First-principles data

Task: estimate the PET-MAD-S 1.6 (machine-learned potential) result for Ba3Zn2P4 in C2/m (remark: without LO-TO splitting).
Answer: highest-frequency Γ mode without LO–TO splitting 393 cm⁻¹

Q: What does PBEsol give for SrMnCoP₂ in I4̄m2 (remark: without LO-TO splitting)?
A: The highest-frequency Γ mode without LO–TO splitting is 434 cm⁻¹.

Q: What does r2SCAN give for In4S4TeSe in Imm2 (+3% shear strain between [010] and [001]) (remark: without LO-TO splitting)?
A: The highest-frequency Γ mode without LO–TO splitting is 346 cm⁻¹.

Task: estimate the SevenNet-0 (machine-learned potential) result for VNi₆Bi in P4/mmm ((001)-plane biaxial strain: -3%, cell clamped out of plane) (remark: without LO-TO splitting).
Answer: highest-frequency Γ mode without LO–TO splitting 289 cm⁻¹

Q: What does r2SCAN give for Sr₂CdSb₂ in Cmc2₁ (remark: without LO-TO splitting)?
A: The highest-frequency Γ mode without LO–TO splitting is 153 cm⁻¹.

Task: estimate the PET-MAD-S 1.6+D3(BJ) (machine-learned potential) result for PSF₃ in Pmn2₁ (remark: without LO-TO splitting).
Answer: highest-frequency Γ mode without LO–TO splitting 944 cm⁻¹

Task: estimate the PBEsol result for WSe3 in Pm-3m (+2.4% biaxial strain in the (001) plane) (remark: doubtful: the k-mesh, or the interpolation on it, may be too coarse; without LO-TO splitting).
Answer: highest-frequency Γ mode without LO–TO splitting 254 cm⁻¹

Q: What does optB86b-vdW give for CaLiScIn in F-43m (remark: without LO-TO splitting)?
A: The highest-frequency Γ mode without LO–TO splitting is 281 cm⁻¹.